Na$_6$CSe (No. 187) was studied in DFT (r2SCAN), where its density of states within about 0.2 eV of the Fermi energy equals 0.167 states/eV per atom. Within PET-OMat-S (machine-learned potential), HfNb3N4 (C2/m) is found to have a transverse elastic wave velocity in the polycrystal of 4.077 km/s and an elastic Debye temperature θ$_D$ of 605.9 K. Within PBE+D3(BJ), Ta4MoS8 (P-3m1) (+2.25% uniaxial strain along [0001], other dimensions held) is found to have an average nearest-neighbour interatomic distance of 2.466 Å, a shortest center-to-vertex distance in the Ta coordination polyhedron of 2.461 Å and a largest Ta–ligand distance in the first coordination shell of 2.477 Å. RuCoAl$_2$ (No. 225) was studied in DFT-PBEsol (remark: doubtful: it includes the strain energy of another functional's geometry), where its E$_f$ equals -0.62 eV per atom.